First-principles data

r²SCAN predicts that Ca3OZn [Pm-3m] has a density of states within about 0.2 eV of the Fermi energy of 0.555 states/eV per atom.

GGA-PBEsol gives ordered Ti2Mg0.75Cd0.25 [C2/m] a v_t (polycrystal) of 3.121 km/s and a Debye characteristic temperature from elastic data of 394.5 K.

HSE predicts that Co3Si2Zr [P6/mmm] has an elastic constant C33 of 487.1 GPa, an elastic constant C44 of 135.5 GPa, a ν_H of 0.226, a longitudinal acoustic velocity (polycrystalline average) of 7.673 km/s, a v_t (polycrystal) of 4.568 km/s and a Debye characteristic temperature from elastic data of 649.6 K.

GGA-PBEsol predicts that Ga6PAs5 [P3m1] has a formation energy from the elements of -0.31 eV/atom.

rVV10 predicts that PS2Te [P1] (remark: without LO-TO splitting) has a highest optical phonon frequency at Γ of 439 cm⁻¹.

rev-vdW-DF2 gives RhSnSr [P4/nmm] (ε_[110] = +3%, uniaxial) a calculated band gap E_g of 0.00 eV.

M06 predicts that Hf2N3Na [P-3m1] ((0001)-plane biaxial strain: +1%) has a calculated E_g (direct) of 4.473 eV.

PET-OMAD-S (machine-learned potential) gives As2BaCa2 [P-3m1] a modulus of rigidity (Hill average) of 20.13 GPa, an E_VRH of 50.94 GPa, an elastic constant C11 of 64.55 GPa, an elastic constant C12 of 28.40 GPa, an elastic constant C13 of 25.46 GPa and an elastic constant C33 of 44.35 GPa.

rSCAN gives C5MoNb2W2 [P3m1] a formation energy from the elements of -0.24 eV/atom.

SCAN+rVV10 gives ordered GaAlTe1.5S1.5 [Cm] a V/N of 24.3 Å3/atom.

PET-OMat-S (machine-learned potential) predicts that In2Ga2N3As [Pmm2] has a formation energy from the elements of -0.06 eV/atom.

r²SCAN predicts that ordered BeTe0.75Se0.25 [Amm2] ((010) in-plane biaxial strain of +3%, no out-of-plane cell relaxation) has a ΔE vs. the undeformed cell of 16.37 meV per atom and a half-trace of the in-plane stress tensor (compression negative) of 3.693 GPa.